{"compound": "monoclinic HfO2", "space_group": "P21/c", "system": "S on O's site next to Ta on Hf's site, charge 0, spin 1/2, on the O site with 3 Hf at a mean 2.08 Å, about C1 symmetry, nucleus: Ta with 6 O at 2.08 to 2.21 Å and 1 S at 2.32 Å, part of the defect and with the most spin", "method": "hybrid DFT (HSE06)", "local spin population from Voronoi analysis [electrons]": 0.666, "spin-up minus spin-down s occupation in the atom's PAW sphere [electrons]": 0.085, "spin-up minus spin-down p occupation in the atom's PAW sphere [electrons]": 0.002, "atomic d spin population ρ_d (PAW sphere) [electrons]": 0.647}